MoCoPt2 intermetallic (P4/mmm, #123) | DFT (PBEsol) | mean atomic volume 14 Å³ per atom